DFT results

Within r²SCAN, Ga$_5$La$_3$O$_{14}$Si (space group P3, #143) is found to have an atomic volume of 12.8 Å³ per atom.
Within r²SCAN, Sm-type Li is found to have a smallest principal value of the phonon-limited resistivity tensor at 300 K of 8.72 μΩ-cm.
Within r²SCAN, Fe$_6$Ge$_4$Sc (space group R$\bar{3}$m, #166) is found to have a net spin moment of 0.00 Bohr magnetons per atom.
Within r²SCAN, AlDyNi (space group P$\bar{6}$2m, #189) is found to have a width of the photon-energy interval showing hyperbolic behaviour of 0.00 eV, a C* (CIE L*C*h) of 2, a CIELAB lightness of 78.6, an a* (redness/greenness) of -2, a b* (yellowness/blueness) of -1 and a smallest principal value of ħω_p of 2.91 eV.
Within HSE06+D3, CuZn2GaTe4 (space group I-42m) is found to have a theoretical E$_g$ of 1.87 eV.
AgAlCl$_6$Cs$_2$ (space group Fm$\bar{3}$m, #225) (carriers: both) was studied in PBEsol, with the gap widened to HSE06's, where its ion-clamped dielectric constant (E$_g$ increased to the HSE06 value) equals 3.1 and its static dielectric constant with the band gap corrected to the HSE06 value equals 11.5.
AgZnGaS3 (space group Cm) was studied in r2SCAN+rVV10, where its atomic volume equals 20.6 Å³ per atom.
Gd$_2$Ni$_2$O$_5$ (space group Ima2, #46) was studied in r2SCAN+U, where its enthalpy of formation equals -2.51 eV per atom.
CdMg$_2$S$_3$ (space group Cmc2$_1$, #36) was studied in r²SCAN, where its optical dielectric constant equals 4.23.
Na2Sn3O7 (space group Pnma) was studied in r2SCAN, harmonic, where its r2SCAN frequency of the lowest optical mode at Γ (negative values denote imaginary frequencies) equals 11 cm^-1, its r2SCAN maximum zone-center phonon frequency without the nonanalytic correction equals 767 cm^-1, its ω$_{min}$ at cell-doubling q-points (r2SCAN, negative if imaginary) equals 12 cm^-1, its wavenumber of the largest imaginary mode at the r²SCAN level (written as negative, 0 if absent) equals 0 cm^-1, its r²SCAN maximum phonon frequency ω$_{max}$ equals 769 cm^-1 and its r²SCAN mean phonon frequency equals 336 cm^-1.
Within r²SCAN, Sc$_2$SeSi (space group I4$_1$/amd, #141) is found to have a ρ of 3.98 g cm⁻³, a signed distance to the hull of all other phases (positive above) of 52 meV atom⁻¹, a cohesive energy E$_c$ of 5.14 eV per atom and a total density of states (TDOS) at E$_F$ of 0.15 per eV per atom.
Within r²SCAN, the (11-20) surface of Fe3Co3Si2 (space group R3m) is found to have a work function of 4.79 eV.
Within r2SCAN+DMFT at 600 K with a fixed double counting, paramagnetic, with an assumed rate for phonons, AsMnRu (space group P$\bar{6}$2m, #189) is found to have an electrical resistivity at 600 K from dynamical mean-field theory of 242 μΩ-cm and a Seebeck coefficient S of the paramagnetic phase at T = 600 K from DMFT of -4 μV K⁻¹.
Within Boltzmann equation in r2SCAN, Pd$_3$Se$_8$Ta$_2$ (space group Pbam, #55) is found to have an off-diagonal fraction κ$_{OD}$/κ$_L$ at 300 K (BTE, r2SCAN) of 0.97 %, a ratio of largest to smallest principal lattice thermal conductivity at 300 K from the phonon Boltzmann equation at the r²SCAN level of 11.62, a κ$_{lat}$ along the lowest-conductivity axis (T = 300 K, BTE, r²SCAN) of 1.73 W/(m·K), a mean relative phonon linewidth at 300 K (BTE, r2SCAN) of 0.72 % and a BTE-calculated mean phonon thermal conductivity κ$_{ph}$ at 300 K using the r²SCAN functional of 8.19 W/(m·K).
Within PBEsol, AuBaSb (space group P6$_3$/mmc, #194) is found to have a modulus of rigidity (G) of 29 GPa and a Young's modulus of 73 GPa.
zircon-type CrO$_4$Tm (element: Cr) was studied in PBEsol+U+V, where its mean linear-response U equals 6.99 eV, its mean linear-response V (metal–ligand) equals 1.40 eV and its fraction of d character at the top of the valence band in PBEsol+U+V equals 28 %.
Bi$_2$O$_6$W (space group Aea2, #41) was studied in r²SCAN, where its net spin moment equals 0.00 Bohr magnetons per atom.
Within r²SCAN, a (0 1 0) slab of Ni$_5$Sr$_2$Zn$_5$ (space group Cmmm, #65) (spin-unpolarized) is found to have an E$_{surf}$ of 1.18 J/m^2.
ordered InSb$_{0.75}$As$_{0.25}$ (space group P$\bar{4}$3m, #215) was studied in r2SCAN+rVV10, where its width of the photon-energy interval showing hyperbolic behaviour equals 0.00 eV, its C* (CIE L*C*h) equals 1, its CIELAB lightness equals 69, its a* (redness/greenness) equals 1, its b* (yellowness/blueness) equals 1 and its fraction of incident solar radiation absorbed by a flat surface equals 61 %.
AlCuHg$_2$Te$_4$ (space group I$\bar{4}$, #82) (temperature: 900, bands: hse06, carriers: holes, doping: 19) was studied in perturbation theory (r2SCAN), where its high-frequency dielectric constant used as input to AMSET equals 11.4.
Within r²SCAN, a (0 0 1) slab of GaHf$_2$Sb$_3$ (space group P$\bar{4}$m2, #115) is found to have a work function of 4.80 eV.
Within r2SCANh, Lu2Pt2O7 (space group Fd-3m) is found to have an optical dielectric constant of 5.91, a min ω$_{opt}$(Γ) of 78 cm^-1 and an ω$_{max}$(Γ) with LO–TO splitting of 737 cm^-1.
Within r²SCAN, BiNSr$_4$Te (space group I4mm, #107) (temperature: 600, carriers: holes, doping: 19) is found to have a hole mobility μ$_h$ at 600 K along the second-highest-mobility axis (AMSET) of 13 cm²/(V s), a ratio of POP to total scattering rate for holes in the pristine crystal at T = 600 K of 97 %, an intrinsic hole–polar-phonon scattering rate at 600 K of 242.1 per ps, an AMSET carrier mobility at a p-type doping level of 10¹⁹ cm⁻³ and T = 600 K of 10 cm²/(V s), an electrical conductivity σ computed with AMSET for 10¹⁹ cm⁻³ hole doping at 600 K of 16 S/cm and a maximum p-type power factor along the best axis at 600 K from AMSET of 3.97 μW/(cm K²).
low-pressure BMg$_3$N$_3$ was studied in strained cells' stresses (r2SCAN), where its longitudinal elastic constant supplied to AMSET equals 164 GPa.